rev-vdW-DF2 gives MoO2I2 adsorbed on Mo(321) precovered with 12.6 NH per nm² (1.11 nm² cell) (remark: it may split as it lands) a Bader charge on the adsorbate (net) of -1.32 e, a work function change upon adsorption, ΔΦ of 1.18 eV and a highest harmonic vibrational frequency of the adsorbate of 939 1/cm.
rev-vdW-DF2 gives AlH3(N(CH3)3) adsorbed on Ru(0001) precovered with 1.3 hfac per nm² (1.59 nm² cell, hfac: hexafluoroacetylacetonate) (remark: it may split as it lands) a Bader charge on the adsorbate (net) of 0.93 e, a work function change upon adsorption, ΔΦ of -1.13 eV and a highest harmonic vibrational frequency of the adsorbate of 3047 1/cm.